When szomolnokite (H2FeSO5) (strained +1.5% in shear between [100] and [010]) is calculated with SevenNet-0 (machine-learned potential) (remark: not the ground state), the strain energy is 0.175 meV/atom and the shear stress τ is 0.354 GPa.
When W3NbSi4 (space group Pmm2) is calculated with BLYP (remark: doubtful: it includes the strain energy of another functional's geometry), the formation energy per atom is 0.1 eV per atom.